Simulation summary

Crystal  Symmetry  Case  Method  Hole mass (harmonic mean over directions) [m_e]
TiSi2GeO8  No. 2  at a pressure of 4 GPa  GLLB-SC  1.783
ordered Cd0.75Zn0.25Se0.25Te0.75  No. 160  -  DFT-PBE  0.136